formula & symmetry & method & relative energy vs. the sphalerite-type polymorph [meV atom⁻¹] \\
\hline
rhombohedral GaP & R-3m & DFT-r2SCAN & 149.9 \\